Computed values

Ni2BeZn2 [#139]; r2SCAN meta-GGA; volume: 10.9 Å³ per atom
NiPtCuGa [#129]; r2SCAN meta-GGA; resistivity at 300 K of a square wire 8 nm wide in r2SCAN: 15.3 μΩ cm